When Tl3Ce3NpS8 (R-3m) is calculated with r2SCAN+rVV10, the E_f is -1.69 eV/atom.

When Cs2VF4 (I4/mmm) is calculated with r2SCAN+U, the E_f is -3.02 eV/atom.

We ran DFT (r2SCAN) on CrReAl (I4mm) and found that its E_f is -0.16 eV/atom.

When CsCoAmSe3 (Cmcm) is calculated with r2SCAN+rVV10, the E_f is -1.30 eV/atom.

We ran DFT (r2SCAN) on VRhIr2 (Ama2) and found that its E_f is -0.52 eV/atom.

When Ac3SiSe2 (Immm) is calculated with r2SCAN+rVV10, the E_f is -1.77 eV/atom.

We ran DFT (r2SCAN) on Sc8C3NSe3 (R-3m) and found that its E_f is -1.37 eV/atom.

We ran DFT (r2SCAN) on Ba4Cr2TaS9 (P321) and found that its E_f is -1.82 eV/atom.

We ran DFT (r2SCAN) on LaMg4Pt (Pmma) and found that its E_f is -0.49 eV/atom.

We ran DFT (r2SCAN) on SrSnWO6 (P-31c) and found that its E_f is -2.42 eV/atom.

When Cu3Zn (I4/mmm) is calculated with DFT (r2SCAN), the E_f is -0.07 eV/atom. In the lab, Cu3Zn (phase not stated) shows a formation enthalpy of -30.1 kJ/mol (298 K).

When C11H9F2NO3 (P21) is calculated with r2SCAN+rVV10, the E_f is -0.43 eV/atom.

When C19H16BrP (P21) is calculated with r2SCAN+rVV10, the E_f is 0.01 eV/atom.

We ran r2SCAN+rVV10 on Rb3Pa2UAs6 (C2/m) and found that its E_f is -0.92 eV/atom.

When C18H10N2S2 (Pmn21) is calculated with r2SCAN+rVV10, the E_f is 0.08 eV/atom.

We ran r2SCAN+U on Sr4Ti3TaO12 (Im-3m) and found that its E_f is -3.43 eV/atom.

When IrAgGa4 (Cmmm) is calculated with DFT (r2SCAN), the E_f is -0.18 eV/atom.

We ran DFT (r2SCAN) on Hf2PS (R3m) and found that its E_f is -1.40 eV/atom.

When RhCuZn2 (P4/mmm) is calculated with DFT (r2SCAN), the E_f is -0.36 eV/atom.

We ran DFT (r2SCAN) on CaMg2Ru (Cmcm) and found that its E_f is 0.02 eV/atom.

When CoRh6Ir5 (Immm) is calculated with DFT (r2SCAN), the E_f is 0.00 eV/atom.

We ran DFT (r2SCAN) on Cu2AuGeS4 (I-42m) and found that its E_f is -0.29 eV/atom.

When Rb3Ho2TmTe6 (C2/m) is calculated with r2SCAN+rVV10, the E_f is -1.64 eV/atom.

When Sr2YCu2CrO8 (P4/mmm) is calculated with r2SCAN+U, the E_f is -2.35 eV/atom.

When PdAl4Si (I41/amd) is calculated with DFT (r2SCAN), the E_f is -0.33 eV/atom.

When CsK3Tl2Br6 (C2/m) is calculated with r2SCAN+rVV10, the E_f is -1.62 eV/atom.

When Ba2GaMoO6 (I4/mmm) is calculated with r2SCAN+U, the E_f is -2.62 eV/atom.

When MnS2 (Fd-3m) is calculated with DFT (r2SCAN), the E_f is -0.77 eV/atom. Experimentally, MnS2 (hauerite, Pa-3) has a formation enthalpy of -223.8 kJ/mol (298 K).

When La3CSe2 (Fddd) is calculated with r2SCAN+rVV10, the E_f is -1.62 eV/atom.

When SrCu2SeS (Cmcm) is calculated with DFT (r2SCAN), the E_f is -1.01 eV/atom.

When PrNiIn4 (Cmcm) is calculated with DFT (r2SCAN), the E_f is -0.47 eV/atom.

When K4Ru(NO2)6 (R-3) is calculated with DFT (r2SCAN), the E_f is -0.91 eV/atom.